Computed values

monoclinic Co4ZnGa11 (P2/m) was studied in r²SCAN, where its magnetic moment equals 0.00 μB/atom.